We ran rev-vdW-DF2 on Ru(Me-amd)2(CO)2 adsorbed on Ru(0001) precovered with 3.8 NH per nm² (1.59 nm² cell, Me-amd: N,N'-dimethylacetamidinate) (remark: this method missed its lab check on clean surfaces) and found that its adsorption energy ΔE_ads (exothermic negative) is -3.71 eV and its change in adsorbate binding energy from the clean surface (positive = weakened, negative = strengthened) is 1.01 eV.